Simulation summary

Calculations on BH adsorbed on Mo(110) with an Cl precoverage of 8.9 nm⁻² (1.12 nm² surface supercell) with rev-vdW-DF2 yield a net QTAIM charge on the adsorbate of -0.50 e, a work function change upon adsorption, ΔΦ of 0.05 eV and a harmonic ν_max of the adsorbate of 2509 cm⁻¹.
With rev-vdW-DF2, we obtain for CNH adsorbed on Ru(10-15) a net QTAIM charge on the adsorbate of -0.75 e, a Δφ on adsorption at 1.35 nm² per adsorbate of -0.22 eV and a harmonic ν_max of the adsorbate of 3330 cm⁻¹.